| compound | space group | functional | remark | energy of mixing from CoAgCuIn and CoAgCuPd in the P3m1 structure [meV/atom] |
|---|---|---|---|---|
| Co3Ag3Cu3In2Pd | P3m1 | MS2 | doubtful: it includes the strain energy of another functional's geometry | -37.27 |